According to ωB97X-D3(BJ), gaseous SnBrI3 (name: bromotriiodotin) has a Sn-Br distance of 2.438 Å, a Sn-I distance (center to ligand) of 2.611 Å, a smallest Br-Sn-I angle of 108 degrees, a largest Br-Sn-I angle of 109 degrees, a smallest I-Sn-I angle of 110 degrees and a largest I-Sn-I angle of 111 degrees.